Calculations on tetragonal MgNi2AuN (P4/mmm) with MACE-MPA-0 (machine-learned potential) yield an E_f of -0.22 eV/atom.
With vdW-DF2, we obtain for a neutral indium vacancy in orthorhombic Ti3InO (Cmcm) (30 atoms per supercell) a density of states within about 0.4 eV of the Fermi energy of 0.773 states/eV per atom.
With r2SCAN+D3(BJ), we obtain for tetragonal ordered Y2Sn0.5Si0.5S (I-4m2) a density of states within about 0.4 eV of the Fermi energy of 0.219 states/eV per atom and an E_mix (ref. Y2SiS and Y2SnS, both I41/amd) of 18.31 meV atom⁻¹.
With PBEsol, we obtain for a (11-20)-oriented wurtzite CuH surface (d_slab = 5.7 Å) a height difference between the highest and lowest nuclei in the film of 4.662 angstrom and a minimum nearest-neighbour distance of 1.674 angstrom.